[DFT (r2SCAN)] charge-compensated La-doped HfO₂, space group Pbcn (No. 60), 6.25% cation-site doping, 1.56% of O sites vacant, coherent with the (001) plane of the polar phase at -2% biaxial strain, in its own most stable orientation, one SQS supercell (Hf₃₀La₂O₆₃) (remark: not checked against measurements): minimum pseudocubic lattice parameter = 4.956 Å, intermediate edge length of the pseudocubic cell = 5.175 Å, longest pseudocubic lattice constant = 5.751 Å